PBEsol ΔSCF on r2SCAN+rVV10 geometries gives a surface Co atom (bonded to 9 Co, and to Cl of the adsorbate; 0.1 Å above the adsorbate-free surface's top heavy atom; one of 4 alike) beside intact adsorbed MoOCl4 on pristine cobalt (0001) substrate (coverage 1.19 per nm²) (remark: its lab check passed, but had no case like this; at best metastable, as a reacted form is lower; about the mean of a spin-split line) a cobalt 2p3/2 core-electron binding energy shift (ΔCEBE) from the same level in the substrate of -0.22 eV.